Calculations on BaCa₃Zn₂ (space group P4mm) with HSE06 hybrid DFT yield a theoretical electronic band gap of 0.0 eV.

Calculations on YTlSSe (space group P6̄m2) (uniaxial strain ∥ [0001]: -1.2%) with N12 yield a theoretical electronic band gap of 1.4 eV.

With PBE0, we obtain for zinc blende boron monophosphide (uniaxial strain ∥ [110]: -1%) a theoretical electronic band gap of 2.6 eV. As measured, unstrained BP (adamantine, F-43m) has a band gap of 2.0 eV (300 K).

With LAK, we obtain for CuAu-type copper indium disulfide a theoretical electronic band gap of 0.6 eV. Experiment gives CuInS2 (chalcopyrite, I-42d) a band gap of 1.5 eV (298 K).